Computed values

Q: What does hybrid DFT (HSE06) give for the (001) surface of sodium calcium tantalum oxide (Na3Ca2TaO6) (space group Fddd, #70) (14.6 Å film)?
A: The ionization potential (IP) is 4.59 eV.

Task: estimate the hybrid DFT (HSE06) result for the (010) surface of niobium platinum germanide (NbPtGe) (space group P2_1/m, #11) (7.8 Å film) (remark: doubtful: it includes the strain energy of another functional's geometry).
Answer: surface energy γ 1.98 J/m²